Simulation summary

r2SCAN+SOC run on Ir1 V3 Zr2 (space group R3̄m, no. 166) finished: atomic volume = 16.5 Å^3/atom
r²SCAN run on Au2 Co1 Y8 (space group C2/m, no. 12) finished: E_form = -0.38 eV per atom
HSE06 run on Sr1 Zn3 (space group Pmmn, no. 59), (100) facet, 10.7 Å film finished: electronic density of states near the Fermi level (within about 0.2 eV) = 0.410 states/eV per atom
r2SCAN+SOC run on Pt3 Rh1 (space group R3̄m, no. 166), (112̄0) facet, 6.9 Å film (remark: doubtful: it includes the strain energy of another functional's geometry) finished: surface energy = 2.16 J m⁻²
r2SCAN+SOC run on Mo4 V1 (space group R3̄m, no. 166), (0001) facet, 8.9 Å film finished: work function Φ = 3.95 eV
LDA run on Cd2 Hg1 Se6 Zn3 (space group Cm, no. 8), V_Se× (next to 2 Cd and 2 Zn), 36-atom cell finished: theoretical largest energy gap near the Fermi level = 0.846 eV, theoretical energy of the lowest unoccupied state relative to the highest occupied state = 0.846 eV
PBEsol run on thortveitite-type Sc₂Ge₂O₇, Bi_Ge, 1 in 6 finished: length of lattice vector a = 6.452 angstrom, unit cell dimension b = 8.918 angstrom, cell length c = 4.989 angstrom, average distance from the impurity site to the 4 nearest atoms = 2.090 angstrom, relative variation of the volume per atom = 2.076 %
SevenNet-0 (machine-learned potential) run on BiAlB2O6 (space group C2) finished: compression modulus = 26 GPa
r²SCAN run on Au1 Nb6 Ru1 (space group Pm3̄, no. 200), Ag_Au, 1 in 4 finished: ΔE_sub = 1.33 eV
vdW-DF3-opt1 run on Ca1 Mg1 O8 Te2 (space group P3̄m1, no. 164) finished: atomic volume = 15.3 Å^3/atom
r²SCAN run on Ga1 Mg2 Mn1 N4 (space group Pmn2₁, no. 31) finished: atomic volume = 11.7 Å^3/atom
r²SCAN run on Fe2 Pd7 (space group Fmmm, no. 69), (001) facet, 11.6 Å film finished: surface energy = 1.87 J m⁻²
r²SCAN run on Na3CuHg2Ge2S8 (space group C2) finished: atomic volume = 23.6 Å^3/atom
HSE06 run on C4 O1 Ti5 (space group R3̄m, no. 166), V_C× (site 1 of 2), 40-atom cell finished: electronic density of states near the Fermi level (within about 0.4 eV) = 0.258 states/eV per atom
PBEsol run on ErAuCu4 (space group F-43m) finished: length of lattice vector a = 7.004 angstrom [measured: a = 7.079 Å (AuBe5 type, 298 K, annealed at 500 C, value read from a graph, X-ray powder diffraction)]
r2SCAN+D3(BJ)-ATM run on VSiO3 (space group C2/c), (001) surface, 5.0 Å film (remark: not the ground state) finished: maximum atom-resolved spin moment = 2.007 μ_B
PBEsol run on Ti₄AlN₃ MAX phase, Ta_Al, 25% Ta finished: theoretical energy of the lowest unoccupied state relative to the highest occupied state = 0.000 eV
r²SCAN run on Sc2 Se1 Si1 (space group Cmcm, no. 63), (001) facet, 3.7 Å film finished: electronic density of states near the Fermi level (within about 0.2 eV) = 1.103 states/eV per atom
SOGGA run on Co1 Rh4 (space group C2/m, no. 12) finished: electronic density of states near the Fermi level (within about 0.2 eV) = 1.366 states/eV per atom, spin polarization P close to the Fermi level = -5.12 %, maximum atom-resolved spin moment = 1.718 μ_B
r2SCAN+D3(BJ)-ATM+SOC run on Al1 Hf1 Pt1 Rh1 (space group I4̄m2, no. 119), Ga_Al, 1 in 8 finished: ΔE_sub = 0.41 eV
HSE06 run on Ag1 Zn4 (space group I4/mmm, no. 139), (001) facet, 9.6 Å film (remark: doubtful) finished: electronic density of states near the Fermi level (within about 0.2 eV) = 0.321 states/eV per atom
SCAN+rVV10 run on Al2 Ni1 W1 (space group Fm3̄m, no. 225), Mn_Ni, 12.5% Mn (remark: doubtful) finished: net spin magnetic moment per cell = 3.757 μ_B
r²SCAN run on ilmenite-type ZnSnO₃ (space group R3̄, no. 148), (101̄1) facet, 17.5 Å film finished: surface energy = 1.88 J m⁻²
optB88-vdW run on FePt5Zn4 (space group P4/mmm), (101) surface, 11.1 Å film finished: theoretical E_gap = 0.00 eV